Task: estimate the r²SCAN+rVV10 result for Ba₂CaB₂N₄ (P2₁/c).
Answer: net magnetization 0.0 μB/atom

Task: estimate the r2SCAN result for TbCuAuAs₂ (P3m1) (remark: 4f moments left out).
Answer: net magnetization 0.0 μB/atom

Q: What does HSE06 give for CuMg₂InW₄O₁₆ (C2)?
A: The net magnetization is 0.0 μB/atom.

Task: estimate the r2SCAN result for NaSr3CdAsS3 (R3m).
Answer: net magnetization 0.0 μB/atom

Q: What does HSE06 give for NaLaBe₄N₄ (I422)?
A: The net magnetization is 0.0 μB/atom.

Task: estimate the r2SCAN result for Mg₂InSbO₆ (R3).
Answer: net magnetization 0.0 μB/atom

Q: What does r2SCAN give for HfCu3 (P63/mmc)?
A: The net magnetization is 0.0 μB/atom.

Q: What does SCAN give for InIr₂O₆ (Cmmm) (remark: the magnetic order is undecided)?
A: The net magnetization is 0.2 μB/atom.

Q: What does r2SCAN give for LaO (P3m1)?
A: The net magnetization is 0.0 μB/atom.

Task: estimate the r²SCAN+rVV10 result for AgCuAuTaTe₄ (P-42m).
Answer: net magnetization 0.0 μB/atom

Task: estimate the r²SCAN+rVV10 result for MgPtTe4 (P2/m).
Answer: net magnetization 0.0 μB/atom

Task: estimate the r2SCAN result for MnCo₂Si₃ (Cmmm).
Answer: net magnetization 0.2 μB/atom

Task: estimate the r²SCAN+rVV10 result for ordered Mg₀.₂₅Zn₀.₇₅S (P-43m).
Answer: net magnetization 0.0 μB/atom

Q: What does r2SCAN give for Sr₂Ca₆Y₄Hf₁₇Al₅Te₁₂ (I4/mmm)?
A: The net magnetization is 0.0 μB/atom.

Q: What does r2SCAN give for Pt₂Hf₈N₇ (R-3m)?
A: The net magnetization is 0.0 μB/atom.

Q: What does r2SCAN give for Zr₅TiNi₆BAs₅ (P2₁/m)?
A: The net magnetization is 0.0 μB/atom.

Q: What does r2SCAN give for W₅Al₂B₄ (Immm)?
A: The net magnetization is 0.0 μB/atom.

Task: estimate the r²SCAN+rVV10 result for Ac₂MgHfSe₆ (P2₁/c).
Answer: net magnetization 0.0 μB/atom

Q: What does optB86b-vdW give for NaLiTe (Pnma)?
A: The net magnetization is 0.0 μB/atom.

Task: estimate the r2SCAN result for RbLa₃Hf₄Sb₂Te₂O₂₄ (P1).
Answer: net magnetization 0.0 μB/atom

Q: What does HSE06+D3 give for AgHg₂GaTe₄ (I-42m)?
A: The net magnetization is 0.0 μB/atom.

Task: estimate the r2SCAN result for HfV₂₆N₂₇ (P-6m2).
Answer: net magnetization 0.0 μB/atom

Task: estimate the r2SCAN result for KTi5Se8 (C2/m) (remark: the magnetic order is undecided).
Answer: net magnetization 0.0 μB/atom

Q: What does r²SCAN+rVV10 give for BiF₅ (I4/m)?
A: The net magnetization is 0.0 μB/atom.